Calculated properties

a-SiO₂ with an OH site density of 4.1 sites/nm², reaction C8H11O2Si* + H2O → C8H12O3Si + H* at a full inhibitor layer of trimethoxy(phenyl)silane (bound by SiPh(OMe)3 + H* → SiC8H11O2* + CH4O; 2.1 per nm²), cell footprint 1.45 nm² by ωB97M-V//r2SCAN+rVV10 (remark: r2SCAN+rVV10 missed its lab check on layers' densities and losses; a higher saddle may lie on the way; one patch of a glass that a learned potential made; the slab has a lower form) -> activation energy from the adsorbed state 1.74 eV, energy of the transition state with respect to the separated reactants 1.05 eV
clean (100) surface of TiN, reaction [C2H4S2]H* + Ru(EtCp)2 → [C2H4S2]Ru(EtCp)* + EtCpH (Ru(EtCp)2 = bis(ethylcyclopentadienyl)ruthenium) at a full inhibitor layer of 1,2-ethanedithiol (bound by ethanedithiol → C2H5S2* + ½ H2; 3.4 per nm²), cell footprint 1.78 nm² by r2SCAN+rVV10 (remark: an unconfirmed saddle; other bonds change too; the reference layer relaxed to a lower form) -> Bader partial charge on the reacting S atom in the transition-state structure -0.24 e, Bader partial charge on the reacting H atom in the transition-state structure 0.20 e, Bader partial charge on the reacting Ru atom in the transition-state structure 0.68 e, Bader partial charge on the reacting C atom in the transition-state structure -0.12 e